{"formula": "IrSiGe", "sg": "Pmn21", "xc": "vdW-DF-cx", "remark": "doubtful: it includes the strain energy of another functional's geometry", "energy of mixing from IrGe2 and IrSi2 in the Pnnm structure [meV/atom]": -9.806}